crystal  symmetry  method  remark  result  observed
Cu2Zn3  R-3m  PET-MAD-S 1.6 (machine-learned potential)  -  single-crystal elastic constant C44 32.87 GPa; Hill-averaged Poisson ratio 0.362; polycrystalline longitudinal sound velocity 4.285 km s⁻¹; aggregate shear-wave velocity VS 1.990 km s⁻¹; Debye temperature from elastic constants 286.0 K  -
NaGaSiO4  I-4  MACE-MPA-0 (machine-learned potential)  -  single-crystal elastic constant C44 38.12 GPa; Hill-averaged Poisson ratio 0.267; polycrystalline longitudinal sound velocity 5.350 km s⁻¹; aggregate shear-wave velocity VS 3.015 km s⁻¹; Debye temperature from elastic constants 412.2 K  -
LuMnNO  P4/mmm  PET-OMat-S (machine-learned potential)  not the ground state  single-crystal elastic constant C44 100.0 GPa; Hill-averaged Poisson ratio 0.233; polycrystalline longitudinal sound velocity 5.853 km s⁻¹; aggregate shear-wave velocity VS 3.453 km s⁻¹; Debye temperature from elastic constants 490.7 K  -
IrCo4  R-3m  PET-OMat-S (machine-learned potential)  -  single-crystal elastic constant C44 92.67 GPa; Hill-averaged Poisson ratio 0.269; polycrystalline longitudinal sound velocity 5.467 km s⁻¹; aggregate shear-wave velocity VS 3.072 km s⁻¹; Debye temperature from elastic constants 445.6 K  -
Nb2AlSb3  P-4m2  MACE-MPA-0 (machine-learned potential)  -  single-crystal elastic constant C44 80.30 GPa; Hill-averaged Poisson ratio 0.274; polycrystalline longitudinal sound velocity 5.675 km s⁻¹; aggregate shear-wave velocity VS 3.167 km s⁻¹; Debye temperature from elastic constants 383.8 K  -
PdAl2 intermetallic  Fm-3m  GGA-PBEsol  -  single-crystal elastic constant C44 40.46 GPa; Hill-averaged Poisson ratio 0.361; polycrystalline longitudinal sound velocity 5.687 km s⁻¹; aggregate shear-wave velocity VS 2.651 km s⁻¹; Debye temperature from elastic constants 345.5 K  -
barium vanadium zinc fluoride BaVZnF6  P312  GGA-PBEsol  -  single-crystal elastic constant C44 28.15 GPa; maximum local spin moment 2.350 μ_B; Hill-averaged Poisson ratio 0.377; polycrystalline longitudinal sound velocity 4.524 km s⁻¹; aggregate shear-wave velocity VS 2.010 km s⁻¹; Debye temperature from elastic constants 270.1 K  -
cadmium mercury zinc telluride CdHg3ZnTe5  R3m  GGA-PBEsol  -  single-crystal elastic constant C44 13.44 GPa; Hill-averaged Poisson ratio 0.343; polycrystalline longitudinal sound velocity 2.976 km s⁻¹; aggregate shear-wave velocity VS 1.456 km s⁻¹; Debye temperature from elastic constants 151.6 K  -
Ni2Cd3 intermetallic  P-3m1  PET-OMat-S (machine-learned potential)  -  single-crystal elastic constant C44 26.83 GPa; Hill-averaged Poisson ratio 0.373; polycrystalline longitudinal sound velocity 3.723 km s⁻¹; aggregate shear-wave velocity VS 1.677 km s⁻¹; Debye temperature from elastic constants 215.0 K  -
cobalt tungsten silicide Co2WSi3  P-4m2  GGA-PBEsol  -  single-crystal elastic constant C44 99.02 GPa; Hill-averaged Poisson ratio 0.284; polycrystalline longitudinal sound velocity 6.704 km s⁻¹; aggregate shear-wave velocity VS 3.680 km s⁻¹; Debye temperature from elastic constants 515.3 K  -
FePt2Hg intermetallic  P4/mmm  PET-OMat-S (machine-learned potential)  -  single-crystal elastic constant C44 33.65 GPa; Hill-averaged Poisson ratio 0.378; polycrystalline longitudinal sound velocity 3.453 km s⁻¹; aggregate shear-wave velocity VS 1.531 km s⁻¹; Debye temperature from elastic constants 203.5 K  -
BaZrAs2O8  P-3m1  SevenNet-l3i5 (machine-learned potential)  -  single-crystal elastic constant C44 33.75 GPa; Hill-averaged Poisson ratio 0.281; polycrystalline longitudinal sound velocity 4.829 km s⁻¹; aggregate shear-wave velocity VS 2.666 km s⁻¹; Debye temperature from elastic constants 342.6 K  -
RbIrS2  P-3m1  PET-MAD-S 1.6 (machine-learned potential)  -  single-crystal elastic constant C44 31.05 GPa; Hill-averaged Poisson ratio 0.276; polycrystalline longitudinal sound velocity 4.247 km s⁻¹; aggregate shear-wave velocity VS 2.364 km s⁻¹; Debye temperature from elastic constants 282.3 K  -
Ir3In intermetallic  I4/mmm  PET-OMAD-S (machine-learned potential)  -  single-crystal elastic constant C44 181.4 GPa; Hill-averaged Poisson ratio 0.311; polycrystalline longitudinal sound velocity 5.257 km s⁻¹; aggregate shear-wave velocity VS 2.751 km s⁻¹; Debye temperature from elastic constants 370.4 K  -
MgZrRuCu intermetallic  P4mm  GGA-PBEsol  -  single-crystal elastic constant C44 46.99 GPa; directionally averaged bare plasma frequency 4.430 eV; in-plane Drude plasma frequency 4.240 eV; unscreened plasma frequency along c 4.789 eV; (ρλ)_avg over directions 11.41 10⁻¹⁶ Ω m²; ρ0λ within the basal plane 12.13 10⁻¹⁶ Ω m²  -
nickel indium antimonide Ni2In2Sb  P-3m1  MACE-MPA-0 (machine-learned potential)  -  single-crystal elastic constant C44 33.27 GPa; Hill-averaged Poisson ratio 0.340; polycrystalline longitudinal sound velocity 3.876 km s⁻¹; aggregate shear-wave velocity VS 1.911 km s⁻¹; Debye temperature from elastic constants 241.2 K  -
Mn4STe3  R3m  PET-OMat-S (machine-learned potential)  not the ground state  single-crystal elastic constant C44 7.83 GPa; Hill-averaged Poisson ratio 0.347; polycrystalline longitudinal sound velocity 3.018 km s⁻¹; aggregate shear-wave velocity VS 1.459 km s⁻¹; Debye temperature from elastic constants 158.4 K  -
B6P2AsSb3  P3m1  GGA-PBEsol  -  single-crystal elastic constant C44 87.33 GPa; Hill-averaged Poisson ratio 0.181; Vickers hardness HV from an empirical formula 15.35 GPa; polycrystalline longitudinal sound velocity 7.052 km s⁻¹; aggregate shear-wave velocity VS 4.401 km s⁻¹; Debye temperature from elastic constants 586.0 K  -
cesium silver chloride Cs2AgCl  R3m  MACE-MPA-0 (machine-learned potential)  -  single-crystal elastic constant C44 5.03 GPa; Hill-averaged Poisson ratio 0.309; polycrystalline longitudinal sound velocity 1.927 km s⁻¹; aggregate shear-wave velocity VS 1.013 km s⁻¹; Debye temperature from elastic constants 91.55 K  -
calcium zinc oxide Ca2Zn3O5  R3m  MACE-MPA-0 (machine-learned potential)  -  single-crystal elastic constant C44 8.37 GPa; Hill-averaged Poisson ratio 0.404; polycrystalline longitudinal sound velocity 5.432 km s⁻¹; aggregate shear-wave velocity VS 2.185 km s⁻¹; Debye temperature from elastic constants 301.2 K  -
cesium zinc antimonide CsZnSb  P63/mmc  SevenNet-0+D3(BJ) (machine-learned potential)  -  single-crystal elastic constant C44 6.44 GPa; Hill-averaged Poisson ratio 0.300; polycrystalline longitudinal sound velocity 2.440 km s⁻¹; aggregate shear-wave velocity VS 1.304 km s⁻¹; Debye temperature from elastic constants 132.1 K  -
InAlO2  P63/mmc  vdW-DF2  -  single-crystal elastic constant C44 41.99 GPa; Hill-averaged Poisson ratio 0.239; polycrystalline longitudinal sound velocity 6.041 km s⁻¹; aggregate shear-wave velocity VS 3.538 km s⁻¹; Debye temperature from elastic constants 495.3 K  -
scandium aluminum oxide ScAlO3  R-3  PET-OMat-S (machine-learned potential)  -  single-crystal elastic constant C44 110.3 GPa; Hill-averaged Poisson ratio 0.278; polycrystalline longitudinal sound velocity 9.230 km s⁻¹; aggregate shear-wave velocity VS 5.119 km s⁻¹; Debye temperature from elastic constants 780.2 K  ScAlO3 (Pnma): longitudinal speed of sound 9.25 km/s (polycrystal, bulk density 4.15 g/cm3); ScAlO3 (perovskite, Pnma): transverse speed of sound 5.72 km/s (isotropic aggregate value)
MgIrRhAl intermetallic  F-43m  HSE  -  single-crystal elastic constant C44 111.8 GPa; Hill-averaged Poisson ratio 0.255; polycrystalline longitudinal sound velocity 5.728 km s⁻¹; aggregate shear-wave velocity VS 3.287 km s⁻¹; Debye temperature from elastic constants 454.0 K  -